Calculated properties

Compound; Symmetry; System; Method; Remark; Result
(1 0 0)-oriented YIrIn5 surface; P4/mmm; outermost layer a half layer of In, subsurface YIrIn2; r²SCAN; -; E_surf 0.98 J/m²
Ge4Se9; Pca21; P on Se's site, site 4a at 0.18 0.54 0.81; DD-RSH-CAM; further charges may be stable; "trap level Et − Ev (+/-) 1.24 eV; trap depth Ec − Et (+/-) 1.78 eV"